{"formula": "amorphous Si87Al13 oxynitride with 87% N", "xc": "r2SCAN+rVV10", "remark": "a learned potential made the glass; this method failed its lab check; its conductivities tend to be low", "Allen–Feldman thermal conductivity κ_AF at 300 K [W/mK]": 1.42, "coefficient of thermal diffusivity at 300 K [mm²/s]": 0.676}